Calculated properties

Calculations on a surface As atom (bonded to 2 In, and to O of the adsorbate; 0.2 Å above the adsorbate-free surface's top heavy atom) beside adsorbed atomic O on bare In₀.₅Ga₀.₅As(110) surface (adsorbed at a surface density of 0.69 × 10¹⁴ per cm²) with PBEsol ΔSCF on r2SCAN+rVV10 geometries (remark: its lab check passed, but had no case like this; the alloy is an ordered stand-in; a bond of the surface opens) yield an As 3d5/2 binding energy shift relative to the substrate peak of 0.59 eV.
Calculations on the oxygen–magnesium complex (Oᵢ–Mg_{Si}) in 4H-carborundum (most favourable atomic arrangement for each defect charge) with hybrid DFT (HSE06) (remark: not checked against measurements) yield a (0/-) level relative to the valence band maximum of 0.91 eV, a ∂(ε(0/-1) − E_VBM)/∂P of 5 meV/GPa and a pressure derivative of the (0/-1) level depth below the conduction-band minimum of -3 meV/GPa.
Calculations on the reaction Rh(acac)(cod)* + O* → Rh(cyclo[CH2CH2CHCHCH2CHCHCH])(acac)* + OH* on Rh(100) (acac: acetylacetonate, cod: 1,5-cyclooctadiene) with r2SCAN+rVV10//rev-vdW-DF2 (remark: this method puts whole depositions too far uphill) yield a reaction energy relative to isolated adsorbed species, without coadsorbate interactions of -0.35 eV.
With DFT (PBEsol), we obtain for diffusion of the pair of substitutional Co and a vacancy on Si sites along the (114)[1-10] symmetric tilt grain boundary in C11b WSi2 (remark: not checked against measurements) a segregation energy relative to the same defect in bulk WSi₂ (negative = favourable) of -4.72 eV.